Calculated properties

RPBE gives B grain-boundary diffusion in the (10-12)[1-210] symmetric tilt GB of HCP Ru (remark: the same calculation in r2SCAN missed its lab check) an activation energy Q for diffusion parallel to [1-210], incl. any defect formation of 0.81 eV, an activation energy Q for diffusion parallel to [10-1-1], incl. any defect formation of 2.34 eV, a change in diffusion activation energy from bulk to boundary (direction of lowest activation energy) of -0.86 eV and a minimum Qgb plus segregation energy, relative to lattice diffusion of -1.72 eV. RPBE gives Cu diffusion along the Rh Σ5(001) twist GB (fcc) (remark: the same calculation in r2SCAN missed its lab check) an activation energy Q for diffusion parallel to [310], incl. any defect formation of 1.62 eV and an activation energy Q for diffusion parallel to [-130], incl. any defect formation of 1.62 eV. GGA-PBEsol predicts that Re diffusion in bulk Ir (remark: the same calculation in r2SCAN missed its lab check; not relaxed in its magnetic state) has a diffusion activation energy Q, including any defect formation of 5.46 eV.